We ran DD-PBE0 on HSE06 geometries on Rh substituting for Al (RhAl) in alpha-aluminum oxide (charge +2, spin 1, about C1 symmetry, nucleus: O with 3 Al at 1.91 to 2.08 Å and 1 Rh at 1.94 Å, 1.94 Å from the atom with the most spin) and found that its isotropic ¹⁷O hyperfine constant A<sub>iso</sub> is -2.65 MHz, its axial component of the ¹⁷O hyperfine tensor, (A∥ − A<sub>iso</sub>)/2 is -4.12 MHz, its C<sub>Q</sub>(¹⁷O) is -4.69 MHz and its net unpaired spin inside the atomic Voronoi polyhedron is 0.069 electrons.